Task: estimate the r2SCAN+rVV10 result for the reaction ZrCl4 → ZrCl3* + Cl* at a full inhibitor layer of butanethiol (bound by BuSH → C4H9S* + ½ H2; 5.6 per nm²) on clean TiN (100) facet (in-plane cell area 1.78 nm²) (remark: other bonds change too; the inhibitors move aside, over an unknown barrier; the reference layer relaxed to a lower form).
Answer: r‡(Zr–Cl) for the reacting atoms 3.08 Å, r‡(Zr–Ti) for the reacting atoms 4.12 Å and r‡(Cl–Ti) for the reacting atoms 2.42 Å